DFT results

Formula & Space group & System & Method & ΔE_sub [eV] \\
\hline
LaCo2BP & I4mm & K replacing La, 1/5 substitution & PBEsol & 2.7 \\